Calculated properties

## pristine (110) facet of Mo, ordered monolayer of the thiol C6HF5S (R-SH → RS* + ½ H2, R = pentafluorophenyl), Γ = 3.58 molecules nm⁻², 2/cell
optB88-vdW on rev-vdW-DF2 geometries results
remark: not checked against measurements; noisy by about 0.05 eV
work function of the bare surface: 4.86 eV

## AlP (F-43m) with Se on 3.12% of the P sites (7.6×10²⁰ cm⁻³), periodic array of neutral dopants, at the undoped r2SCAN lattice, no spin-orbit coupling
LAK on r2SCAN geometries results
remark: not checked against measurements
ΔE of the lowest split CBM level (doped minus undoped): -0.151 eV
spectral weight carried by the lowest level arising from the conduction-band-edge splitting: 33 %
doping-induced energy shift of the second level from the bottom of the split CB edge manifold: 0.007 eV
spectral weight of the second-lowest level of the split conduction band edge: 67 %

## wurtzite gallium nitride in P63mc, W interstitial (W_{i}), charge +2, spin 1, about Cs symmetry, nucleus: Ga with 4 N at 1.91 to 2.00 Å, 2.86 Å from the atom with the most spin
r2SCAN on HSE06 geometries results
remark: the sign means little, as η is near 1
⁶⁹Ga quadrupole coupling constant: -22.9 MHz

## TiN(100) (clean surface), Zn atom (bonded to 2 C, and to N of the surface) of intact adsorbed ZnMe2, 0.86 nm⁻² coverage
r2SCAN ΔSCF on r2SCAN+rVV10 geometries results
remark: its lab check passed, but had no case like this; its calibration, in a metal, may not carry over
E_B(Zn 2p3/2) (E_F = 0, calibrated to one experimental line): 1022.07 eV